Calculated properties

PBEsol on HSE06 geometries predicts that Cu in an interstitial position neighboring a substitutional Ba impurity at the Hf site in monoclinic HfO₂ (charge 0, spin 1/2, about C1 symmetry) has a net spin on all the Ba atoms of 0.00 electrons, a net spin on all the Cu atoms of 0.50 electrons, a net spin on all the Hf atoms of 0.00 electrons and a net spin on all the O atoms of 0.50 electrons.